Si(110):H (1 H per top Si), etch step (*Si)(*SiH)SiF2 + HF(g) + NH3(g) → (*SiH)SiF3 + *SiH + NH3(g) (HF breaking the Si-Si back bond, with NH3 as the proton's relay; once the site has reacted with 1 HF), 1.25 nm² cell by r2SCAN+rVV10 -> newly formed Si–F bond distance in the product state 1.59 Å, newly formed Si–H bond distance in the product state 1.49 Å
OH-covered amorphous SiO₂ (4.1 nm⁻²), etch step (*O)3Si(OH) + HF(g) + H2O(g) → (*O)3SiF + H2O(g) + H2O(g) (HF replacing OH, with H2O as the proton's relay), at a site where one Si atom starts bonded to O at 1.59, O at 1.61, O at 1.64, O at 1.65 Å, 1.45 nm² cell by r2SCAN+rVV10 (remark: one patch of a glass that a learned potential made; one site of one small amorphous model; the surface is metastable, as it has a lower form) -> d(Si–F) of the new bond in the product 1.58 Å
β-Si₃N₄(0001) surface with 6.0 NH₂ groups and 6.0 NH groups per nm², etch step (*N)2(*NH)Si(OH) + HF(g) + H2O(g) → (*N)2SiF(OH)···*NH2 + H2O(g) (HF adding across the Si-N back bond (to *NH), with H2O as the proton's relay), 1.50 nm² cell by r2SCAN+rVV10 -> newly formed Si–F bond distance in the product state 1.76 Å, newly formed N–H bond distance in the product state 1.06 Å